DFT results

| Compound | System | Functional | Average distance between the defect H atom and 2 neighboring Be atoms [Å] | Average distance between the defect F atom and 2 neighboring Be atoms [Å] |
|---|---|---|---|---|
| wurtzite BeO | F–H defect pair (F_O–Hᵢ), Cs-symmetric defect, net charge 0 | PBEsol at r2SCAN's lattice | 1.393 | 1.573 |